Computed values

crystal; space group; case; theory; remark; valence band maximum below the vacuum level [eV]
NdMnPO; P4/nmm, No. 129; (101) slab, P-terminated, with MnO beneath, from the bulk band edges; r²SCAN; 4f levels left out; 4.6
Sn₂IF₃; Cmcm, No. 63; (010) slab, terminated by half a layer of I, with 2 Sn beneath, from the bulk band edges; r²SCAN; -; 6.0
Ag₂HgSiS₄; I4̄2m, No. 121; (001) slab, terminated by half a layer of Ag, with 2 S beneath, from the bulk band edges; HSE06; -; 5.6
Ba3MnSn2O9; P-3m1; (0001) surface, ending in half a plane of Mn over BaO3, from the bulk band edges; r²SCAN+U; -; 4.6
CdGa₄Sb₄Se; R3m, No. 160; (011̄20) slab, CdGa₄Sb₄-terminated, with Se beneath, from the bulk band edges; HSE06; -; 4.9
SrAlB3O7; Cmme; (010) surface, ending in B over O, from the bulk band edges; HSE06; -; 9.4
SrIrTeO₆; P312, No. 149; (101̄0) slab, SrO₂-terminated, with Ir beneath, from the bulk band edges; HSE06; -; 4.6
CuGaTeSe; Cc, No. 9; (110) slab, Se-terminated, with Ga, Se and Ga beneath, from the bulk band edges; HSE06; -; 5.5
Sr₃BCNCl₂; Pnma, No. 62; (201) slab, terminated by SrCl (out of Sr₂CCl), with N, SrB, SrC (out of Sr₂CCl) and CCl beneath, from the bulk band edges; HSE06; -; 3.3
bismuth oxysulphide (Bi₂O₂S); I4/mmm, No. 139; (101) slab, Bi-terminated, with O beneath, from the bulk band edges; HSE06; -; 4.8
half-Heusler ThNiSn; -; (110) slab, ThNiSn-terminated, with ThNiSn beneath, from the bulk band edges; r²SCAN; -; 3.8
Dy₄B₄O₁₁F₂; C2/c, No. 15; (100) slab, O-terminated, with Dy beneath, from the bulk band edges; HSE06; 4f levels left out; 7.6
strontium tin telluride SrSn₄Te₅; Immm, No. 71; (103) slab, SnTe-terminated, with SnTe and SrTe beneath, from the bulk band edges; r²SCAN+rVV10; -; 4.0
CsV₃O₆(SeO₃)₂; P6₃, No. 173; (101̄0) slab, O-terminated, with half a layer of O, half a layer of O and CsVSe beneath, from the bulk band edges; r²SCAN; -; 7.9
zinc aluminum sulfide (ZnAl₂S₄); I4̄, No. 82; (110) slab, terminated by half a layer of AlS₂, with ZnAlS₂ beneath, from the bulk band edges; HSE06; -; 8.0
bismuth indium molybdenum oxide Bi₃InMo₂O₁₂; C2/c, No. 15; (010) slab, terminated by 4 O, with 2 Mo, Bi, 4 O (out of 6 O), 2 O (out of 6 O), 2 Bi, In and 2 O beneath, from the bulk band edges; HSE06; -; 9.1
gallium aluminum fluoride GaAlF₆; R3̄, No. 148; (112̄0) slab, terminated by 2 F, with F beneath, from the bulk band edges; r²SCAN; -; 12.5
Cu₂CdSiSe₃S; Cm, No. 8; (001) slab, terminated by half a layer of Cu, with 2 Se beneath, from the bulk band edges; HSE06; -; 5.3
Ba2HoInSe5; Cmc21; (100) surface, ending in half a plane of Ba2HoInSe5 over Ba2HoInSe5, from the bulk band edges; HSE06; 4f levels left out; 5.3
tin iridium sulfide SnIrS; P2₁/c, No. 14; (010) slab, Sn-terminated, with S beneath, from the bulk band edges; r²SCAN; -; 4.9
Li3SrMnN3; R-3; (10-11) surface, ending in Li over N, from the bulk band edges; r²SCAN; -; 2.0
Cu₂FeGeSe₄; I4̄2m, No. 121; (101) slab, terminated by half a layer of Ge, with Se beneath, from the bulk band edges; HSE06; -; 5.9
barium calcium silicide Ba₃CaSi₂; Ibam, No. 72; (110) slab, terminated by half a layer of Ba, with Ba beneath, from the bulk band edges; HSE06; -; 2.0
Ba₃P₃N₇; P2/c, No. 13; (001) slab, Ba-terminated, with PN beneath, from the bulk band edges; HSE06; -; 3.9
NaMg(SO4)F; C2/c; (110) surface, ending in O over NaSO, from the bulk band edges; HSE06; -; 9.4
CaGe₂O₅; Pbam, No. 55; (100) slab, terminated by 2 O, with Ca beneath, from the bulk band edges; HSE06; -; 8.1
plumbous fluoride (PbF₂); Fm3̄m, No. 225; (110) slab, terminated by half a layer of PbF₂, with PbF₂ beneath, from the bulk band edges; r²SCAN; -; 6.8
barium ethanedioate (BaC₂O₄); P1̄, No. 2; (1̄12) slab, terminated by 2 O (out of BaO₂), with Ba (out of BaO₂) and O beneath, from the bulk band edges; r²SCAN; -; 6.9
HfSe2S; P21/m; (001) surface, ending in 2 Se over Hf, from the bulk band edges; r²SCAN+rVV10; -; 5.8
Cd3Zn2TeSe4; Imm2; (010) surface, ending in CdTe over CdSe, from the bulk band edges; HSE06; -; 5.5
AgC6F5; Cmcm; (310) surface, ending in F (out of C2F2) over F (out of C2F2), C, CF (out of C2F), F, C (out of C2F), F, C2F (out of C2F2), C, 2 Ag, C, C2F (out of C2F2) and C, from the bulk band edges; r²SCAN+rVV10; -; 6.6
monoclinic cobalt diarsenide; -; (010) slab, As-terminated, with Co beneath, from the bulk band edges; r²SCAN; -; 5.2